crystal & symmetry & system & theory & mean atomic volume [Å³ per atom] \\
\hline
Sc2MgTl & No. 225 & - & PET-OMat-S (machine-learned potential) & 23 \\
AuSbS2 & No. 12 & pressurized to 1 GPa & PET-MAD-S 1.6 (machine-learned potential) & 21 \\